Within PW91, Cd₂Zn₂SnGeO₈ (Pmm2, No. 25) (remark: doubtful: it includes the strain energy of another functional's geometry) is found to have a ΔH_mix relative to CdZnSnO₄ (Pmma) and CdZnGeO₄ (Pmma) of 7.029 meV per atom.